DFT results

At the HSE06 hybrid DFT level, Cu2RbTaTe4 in P2, No. 3 shows a formation energy of -0.58 eV atom⁻¹.